{"formula": "Tl3AsSe3", "sg": "R3m", "xc": "r²SCAN+rVV10", "net magnetic moment μ [μB/atom]": 0.00}
{"formula": "Li2CoSi3", "sg": "P6_3/mmc", "xc": "r2SCAN", "net magnetic moment μ [μB/atom]": 0.00}
{"formula": "KTlBr2", "sg": "P4/mmm", "xc": "HSE06", "computed bandgap energy [eV]": 3.19}
{"formula": "ilmenite-type CaPbO3", "xc": "HSE06", "computed bandgap energy [eV]": 2.83}
{"formula": "Bi2CoHfO6", "sg": "P21/c", "xc": "r²SCAN+U", "maximum atomic magnetic moment μ_max [Bohr magnetons]": 2.64, "saturation magnetization [T]": 0.00, "magnetic energy difference ΔE = E_other − E_FM (lowest-energy other order) [meV per magnetic atom]": -1}
{"formula": "Rb2PbO3", "sg": "Cmc2_1", "xc": "PBE", "E_f [eV per atom]": -1.19}
{"formula": "CaEuF4", "sg": "I4_1/amd", "xc": "r2SCAN", "E_f [eV per atom]": -4.15}
{"formula": "orthorhombic perovskite CaCoO3", "sg": "Pnma", "xc": "r2SCAN", "ρ [g/cc]": 4.63, "decomposition energy (negative if stable) [meV per atom]": 67, "E_coh per atom [eV per atom]": 5.03, "electronic DOS g(E_F) [per eV per atom]": 0.22}
{"formula": "Li2CrO3", "sg": "P6_122", "xc": "r²SCAN+U", "ρ [g/cc]": 3.19, "decomposition energy (negative if stable) [meV per atom]": 5}
{"formula": "KAg2Br3", "sg": "P-4m2", "xc": "r²SCAN+rVV10", "net magnetic moment μ [μB/atom]": 0.00}
{"formula": "UMn2Ge2", "sg": "I4/mmm", "xc": "r2SCAN", "E_f [eV per atom]": -0.41}
{"formula": "Pd2SBr2", "sg": "I41/amd", "xc": "HSE06", "computed direct band gap [eV]": 2.31}